Task: estimate the RPBE//rev-vdW-DF2 result for the reaction Ir(EtCp)(chd)* → Ir(chd)* + (EtCp)* on Ir(111) precovered with 3.7 NH per nm² (1.61 nm² cell, chd: 1,3-cyclohexadiene) (remark: the layer has a lower arrangement that the search missed; the search may have missed a lower arrangement of the layer; DFT didn't follow the whole path; the saddle is mainly another motion than the bond's breaking; the reactant is unbound in this method, so this means little).
Answer: activation barrier from the adsorbed reactant 2.57 eV

Q: What does r2SCAN+rVV10//rev-vdW-DF2 give for the reaction Co(iPr-amd)2* → Co(CH3CH(CH2)NC(CH3)NCH(CH3)CH3)(iPr-amd)* + H* on Co/Si-terminated CoSi(100) precovered with 20.5 Co per nm² (1.56 nm² cell, iPr-amd: N,N'-diisopropylacetamidinate) (remark: the same calculation in rev-vdW-DF2 missed its lab check on clean surfaces' barriers; the energy of spin polarization is rev-vdW-DF2's; the slab's lower magnetic state isn't used; may be off by tenths of an eV, from the treatment of spin; may be bound too weakly, as this method favours another spin)?
A: The activation barrier from the adsorbed reactant is 0.59 eV.